First-principles data

Q: What does PBEsol (partly with r2SCAN force constants) + T-matrix and Boltzmann transport give for As_O in m-hafnium oxide (O site with CN = 3, charge q = +5, As off-site after optimization, akin to a close interstitial–vacancy pair, carrier scattering excluded, defect conc. 1E20/cm³, temperature 300 K, RTA solution) (remark: the same calculation in r2SCAN missed its lab check on dopants that give free carriers; the defect's scattering is probably a little low; the host's anharmonic force constants fit less well than usual)?
A: The frequency at which the cumulative κ_L reaches 50% of its total is 1.9 THz and the phonon mean-free-path threshold below which 50% of heat conduction occurs is 27 nm.

Q: What does r2SCAN with HSE06 band edges + a polaron self-interaction correction give for Sr_Zr in zircon (ZrSiO4) (growth conditions chosen to minimise the dopant's formation energy, chemical potentials of -6.16 eV (Sr) and -9.29 eV (Zr) referenced to the elements) (remark: not checked against measurements)?
A: The E_form at the VBM (q = -1) is 6.67 eV.

Q: What does LAK on r2SCAN geometries give for an O atom (bonded to 2 In and 2 Zn at 1.99 to 2.28 Å) in a-In–Ga–Zn–O with cation ratio In:Ga:Zn = 2:1:3 (quenched structure 4, no defects) (remark: such values missed their lab check; a learned potential made the glass)?
A: The NQCC C_Q for ¹⁷O is 2.79 MHz.

Q: What does r2SCAN+rVV10 give for a single Ni adatom on monolayer MoTe2 (remark: this method missed its lab check on metal adatoms; the adatom is metastable, as it's lower once it enters or rearranges the surface)?
A: The adatom binding energy relative to the free atom (negative = bound) is -2.930 eV.

Q: What does LAK on r2SCAN geometries give for an H atom (of a hydroxyl; nearest O at 1.004 and 1.67 Å; its O has In at 2.22 Å (which has 6 O), In at 2.24 Å (4 O), In at 2.46 Å (6 O)) at interstitial H (charge -1; as a hydroxyl; nearest metals In at 2.5 Å, In at 2.6 Å, In at 2.7 Å, In at 2.8 Å and In at 2.9 Å) in a-In2O3 (remark: such values missed their lab check, which had only other elements; a learned potential made the glass; it may ionize in a larger cell; metals trap two of the electrons, and in HSE06 such forms are almost never as stable as charge +1; includes a lasting rearrangement of the glass)?
A: The ²H QCC (C_Q) is 0.182 MHz and the asymmetry parameter η of the electric field gradient tensor is 0.06.

Task: estimate the r2SCAN ΔSCF on HSE06 geometries result for an O atom (bonded to 1 H at 0.96 Å and 3 Ga at 1.98 to 2.14 Å; bonded to the added H; 1.3 Å into the β-Ga2O3 from the interface) at interstitial H (charge +1; 0.3 Å into the β-Ga2O3 from the interface) in a stack of SiO2 (amorphous) on Ga2O3(-201) (β phase) (remark: atoms' shifts narrowly missed their lab check; one small model of the interface; a lower structure may be missing).
Answer: O 1s core-level shift relative to the mean line in defect-free β-Ga2O3 2.17 eV

Q: What does rev-vdW-DF2 give for the transition state for diffusion of F into the Mo(111) surface (1.9 F atoms/nm², between its most stable site up to 2.15 Å deep and that 2.15 to 4.3 Å deep)?
A: The maximum relaxation distance of any host atom is 0.48 Å and the deformation energy E_def of the host lattice is 2.30 eV.

Task: estimate the r2SCAN+rVV10 result for the reaction B-N + H2S → B-SH + H-N of one molecule with one B-N bond in threefold-coordinated (sp²) amorphous BN (single representative site, originally r(B–N) = 1.42 Å, 3 N on the target B, 3 B on the leaving N, angles to the bond 102°/115°, molecule alongside prior to reaction) (remark: the glass is a bond-switching model).
Answer: Bader atomic charge Q of the attacked boron centre 2.28 e, Bader effective charge of the departing N atom -2.28 e, Bader charge on the S atom of the molecule 0.02 e and atoms-in-molecules (AIM) net charge of the transferred hydrogen 0.01 e

Q: What does DD-RSH-CAM + a hydrogenic model with r2SCAN's band mass give for Br_Te in cadmium telluride (remark: spin-orbit coupling matters here, and is left out; this method missed its lab check)?
A: The (+/0) thermodynamic transition level above the valence band edge is 1.95 eV and the (+/0) thermodynamic transition level below the conduction band edge is 0.01 eV.
As measured, CdTe (F-43m) has a defect level below the conduction band of 26 meV (for Br, donor, Br on Te site, halogen-compensated semi-insulating, transient EBC drift mobility) and a defect level below the conduction band of 25 meV (for Br, donor, Br on Te site, halogen-compensated semi-insulating, transient EBC drift mobility).

Q: What does PBE0-D3(BJ)/SMD//B3LYP-D4 with 12 explicit outer waters give for the aqueous equilibrium [Bi(NH2OH)(H2O)7]³⁺ + NH2OH ⇌ [Bi(NH2OH)2(H2O)6]³⁺ + H2O (ligand, in any protonation state: hydroxylamine) (remark: the same calculation in ωB97M-V/SMD missed its lab check; the method's mean absolute error on like measurements is 3.3 log units)?
A: The log₁₀ K_bind (25 °C) is 3.3.

Q: What does r2SCAN+rVV10//rev-vdW-DF2 give for the reaction AlH3(N(CH3)3)* → AlH2(N(CH3)3)* + H* on Al/Sc-terminated Al3Sc(111) precovered with 3.0 (Cp) per nm² (2.03 nm² cell) (remark: the same calculation in rev-vdW-DF2 missed its lab check on clean surfaces' barriers; the surface itself rearranges; may include a further rebuilding of the surface; no saddle, as the path falls straight to the products)?
A: The maximum energy along the proposed reaction path, relative to the adsorbed reactant is 0.02 eV and the highest energy on the proposed pathway, relative to the vapor-phase reactant is -1.26 eV.

Q: What does HSE06-D3(BJ)//r2SCAN+rVV10 give for the reaction AsH3(g) → AsH2* + H* (dissociative adsorption) at two atoms of one trimer (bare As and bare As) on clean InAs(111)B-2×2 (1.92 nm² cell) (remark: not checked against measurements)?
A: The adsorption energy of the reactant before it reacts (negative values mean binding) is -0.44 eV.

Q: What does transition-state theory with Eckart tunneling on CCSD(T)//ωB97X-D3(BJ) give for IrCl(CO)3 + CH4 → IrH(CH3)Cl(CO)3 (gas phase, oxidative addition) (remark: the same calculation in ωB97M-V missed its lab check on rates; may be far slower at low pressure; its basis overbinds saddles with such heavy atoms, so the barrier is probably too low)?
A: The common logarithm of the high-pressure limiting rate coefficient in cm³ molecule⁻¹ s⁻¹ at 100 °C is -32.7, the common logarithm of the high-pressure limiting rate coefficient in cm³ molecule⁻¹ s⁻¹ at 200 °C is -28.5, the common logarithm of the high-pressure limiting rate coefficient in cm³ molecule⁻¹ s⁻¹ at 300 °C is -25.7 and the common logarithm of the high-pressure limiting rate coefficient in cm³ molecule⁻¹ s⁻¹ at 400 °C is -23.6.

Task: estimate the r²SCAN result for Bi diffusing by the vacancy mechanism in dinickel silicide (Pnma) (Bi_Ni + V_Ni start, lowest-energy pair with Bi on the Si site, axes b < a < c, rich limits from the elemental phases or spontaneous vacancy formation, competing phases ignored) (remark: this method missed its lab check; an upper bound; diffusion in real samples may be far faster).
Answer: Q with thermal equilibrium vacancies (Ni-rich limit) 1.85 eV and Q with thermal equilibrium vacancies (Si-rich limit) 1.06 eV

Q: What does r²SCAN give for an O atom (bonded to 2 Ga and 1 Zn; 3.59 Å from the defect) at an O vacancy (charge +2; the missing O was bonded to 2 Ga and 2 Zn; nearest metals Ga at 2.1 Å, Zn at 2.2 Å, Ga at 2.4 Å, Ga at 3.5 Å and Zn at 3.5 Å) in amorphous ternary oxide containing gallium and zinc in a mole ratio of 2 to 1 (remark: not checked against measurements; a learned potential made the glass; includes a lasting rearrangement of the glass; without the cell's charged background, about 0.2 eV higher per unit of positive charge; with the core hole its sign may differ)?
A: The O 1s binding energy shift in the initial-state approximation, relative to the O mean in the pristine film is 0.18 eV and the O 1s binding energy shift in the initial-state approximation, relative to the same atom without the defect is -0.31 eV.

Q: What does PBEsol on rescaled r2SCAN geometries give for a free-standing 0.57 nm thick (001) film of TaP (I41md) (4 atomic layers, unlike faces with the top one Ta-terminated, with 9 F atoms/nm² adsorbed in an ordered layer on the top face, 300 K, current along the less conductive in-plane <100> axis) (remark: not checked against measurements)?
A: The width-normalized ballistic conductance is 2.61 G₀/nm, the ballistic conductance normalised to cross-sectional area is 0.358 ×10¹⁵ S/m², the bulk-normalized ballistic conductance per area is 7.02 and the conductivity relative to bulk at the same constant relaxation time is 3.85.

Task: estimate the r2SCAN+rVV10//rev-vdW-DF2 result for Cu(CH3CH(CH2)CH3) adsorbed on Al/Cu-terminated η2-CuAl(001) (axes b < c < a) (remark: the same calculation in rev-vdW-DF2 missed its lab check).
Answer: formation energy E_f with respect to solid copper and gaseous CH4 and H2 2.56 eV

Task: estimate the LDA result for Zn0.67Mg0.33O (wurtzite), Ca content 16.7% of cation sites (cell and ions relaxed to zero stress, one Zn24Mg16Ca8O48 SQS cell, single ferroelectric domain) (remark: not checked against measurements).
Answer: piezoelectric coefficient e33 1.86 C/m², piezoelectric coefficient e31 -0.65 C/m², piezoelectric coefficient e15 -0.44 C/m² and e31,eff of a substrate-clamped thin film -2.10 C/m²

Task: estimate the PBEsol result for ZrO2 (polar orthorhombic Pca2₁) doped with Gd on 12.5% of the cation sublattice and charge-balanced by vacancies on 3.12% of O sites ((001) film, biaxial strain ε = +2%, one Zr28Gd4O62 quasirandom cell, lowest-lying unconstrained +P to −P path found, 32 f.u.) (remark: not checked against measurements; a more distorted form of the stress-free polar phase is lower).
Answer: polarization reversal barrier 19.3 meV per formula unit

Q: What does r2SCAN+rVV10//rev-vdW-DF2 give for Si2Cl6* → SiCl2SiCl3* + Cl* on a NiSi(111) slab (Ni/Si-terminated) with a preadsorbed EtCp coverage of 1.9 nm⁻² (cell cross-section 1.54 nm^2) (remark: the same calculation in rev-vdW-DF2 missed its lab check on clean surfaces' barriers; the barrier may be too low, as DFT didn't follow the whole path)?
A: The intrinsic activation energy of the surface step, from the adsorbed reactant is 0.80 eV and the saddle-point energy with respect to the gaseous reactant is 0.18 eV.

Q: What does r2SCAN+rVV10//rev-vdW-DF2 give for the reaction AlH(Me-amd)* → Al(Me-amd)* + H* on Al-terminated NiAl(100) (Me-amd: N,N'-dimethylacetamidinate) (remark: the same calculation in rev-vdW-DF2 missed its lab check)?
A: The intrinsic activation energy of the surface step, from the adsorbed reactant is 0.84 eV.

Q: What does rev-vdW-DF2//r2SCAN+rVV10 give for the reaction Zr* + 4 F* + 4 Sn(acac)2(g) → Zr vacancy + Zr(acac)4(g) + 4 SnF(acac)(g) at a top Zr atom (originally bonded to 6 F) on a-ZrF4 (1.39 nm^2 surface supercell) (remark: r2SCAN+rVV10 missed its lab check on which materials etch; one site of one small amorphous model)?
A: The overall energy of reaction per atom etched is 1.78 eV.

Q: What does r²SCAN give for an O atom (neighbours Ga at 1.93 Å (which has 5 O), Ga at 1.95 Å (5 O), In at 2.08 Å (5 O), Ga at 2.29 Å (5 O); 2.43 Å from the defect) at interstitial H (charge -1; as H on metal; nearest metals Ga at 1.5 Å, In at 2.2 Å, Ga at 2.7 Å, Ga at 3.1 Å and Ga at 3.2 Å) in amorphous ternary oxide containing indium and gallium in a mole ratio of 1 to 5 (remark: such values missed their lab check; a learned potential made the glass; usually not the lowest form at this charge)?
A: The NQCC C_Q for ¹⁷O is 2.91 MHz and the asymmetry parameter η of the electric field gradient tensor is 0.73.

Task: estimate the PBEsol result for A1 (fcc) Cu as an ideal crystal (normal tension on (553) at 0 K, lateral lattice clamped, no shear, smallest repeating cell (slip-free)) (remark: not checked against measurements).
Answer: ideal strength in tension, taken as the highest normal stress 24.8 GPa

Q: What does HISS + one-dimensional multiphonon theory with HSE06 coupling give for Sb_Y in cubic yttrium oxide (at the Y site with 6 O neighbors (average distance 2.28 Å), spin moment 1 μB in the +1 charge state and 0 μB in the 0 charge state) (remark: one charge is never the lowest (negative U); other routes probably dominate; such values missed their lab check badly, and real capture can be far faster)?
A: The direct NMP electron capture cross section, 300 K, charge state +1 is 8.2e-18 cm².

Q: What does HSE06 on r2SCAN geometries give for an O atom (bonded to 2 Ga and 2 Zn; 3.75 Å from the defect) at interstitial H (charge -1; as a hydroxyl; nearest metals Zn at 2.2 Å, Zn at 2.4 Å, Ga at 2.5 Å, Ga at 3.0 Å and Ga at 3.0 Å) in amorphous ternary oxide containing gallium and zinc in a mole ratio of 1 to 1 (remark: such values missed their lab check; a learned potential made the glass; metals trap two of the electrons; includes a lasting rearrangement of the glass; the sign means little, as η is near 1)?
A: The NQCC C_Q for ¹⁷O is 2.00 MHz.

Q: What does RPBE at r2SCAN's lattice give for the H_i-Zn_Sn associate in rutile tin dioxide (charge -1, C1 symmetry, local vibrational mode: the highest of 2, mainly a stretch of O-H) (remark: rough, as the stretch pulls hard on its neighbours)?
A: The harmonic frequency ω is 3403 1/cm.

Q: What does TASK give for an As vacancy with added F near the interface of Al2O3 on cation-terminated In0.5Ga0.5As(001) (depth 2.0 Å in In0.5Ga0.5As from interface 1, upper cation-terminated In0.5Ga0.5As(001)/Al2O3 interface) (remark: one site in one model; a metastable level in HSE06; its depth differs with its charge; the same calculation in HSE06 missed its lab check)?
A: The ε(+2/+1) − E_VBM, In0.5Ga0.5As is 0.30 eV.

Q: What does PBEsol give for a single Co adatom on the Ru(0001) surface whose outermost layer is one-quarter Pb (remark: a lower site may have been missed; the added element's arrangement is assumed)?
A: The shortest adatom–Ru bond length at the saddle point of the hop with the lowest activation energy is 2.16 Å, the saddle-point height over the outermost atom of the clean surface, lowest-energy hopping path is 1.09 Å, the Bader charge at the saddle point of the lowest-barrier hop is 0.08 e and the unsigned Hirshfeld spin moment of the adatom in the transition state for the easiest hop is 1.50 Bohr magnetons.

Task: estimate the HSE06 result for the S_Si-S_Si associate in silicon (charge +1, spin 1/2, about D3d symmetry, nucleus: Si with 4 Si at 2.35 to 2.36 Å, 4.47 Å from the atom with the most spin, mean of 6 alike) (remark: probably depends on the cell's size; sensitive to the k-mesh; rough, as it's sensitive to the k-mesh; the isotropic part lacks core polarization).
Answer: ²⁹Si HFC A_xx (principal value of smallest magnitude) -9.10 MHz, middle principal silicon-29 HFC value by magnitude -9.23 MHz and ²⁹Si HF tensor principal value A_ii (largest in magnitude) -9.27 MHz

Task: estimate the binary-encounter-Bethe (BEB) theory on G0W0 levels//ωB97X-D3(BJ) result for gaseous ScCl2(OtBu) (name: (tert-butoxo)dichloroscandium) (remark: not checked against measurements).
Answer: electron-impact ionisation rate coefficient for Maxwellian electrons at kT = 2 eV 4.1e-16 m³/s, electron-impact ionisation rate coefficient for Maxwellian electrons at kT = 3 eV 4e-15 m³/s, electron-impact ionisation rate coefficient for Maxwellian electrons at kT = 5 eV 2.9e-14 m³/s and electron-impact ionisation rate coefficient for Maxwellian electrons at kT = 10 eV 1.6e-13 m³/s

Q: What does ωB97M-V//r2SCAN+rVV10 give for the reaction SiCl3* → SiCl2* + Cl* (further dissociation; following Si2Cl6 → SiCl3* + SiCl3*; the grafted Si is bonded to one O of the surface; SiCl3 = trichlorosilyl) on m-ZrO2(-111) (clean) (periodic surface cell, 1.33 nm²) (remark: not checked against measurements)?
A: The reaction energy (ΔE_rxn) is -0.22 eV and the reaction energy to the product, at the best site found is -0.45 eV.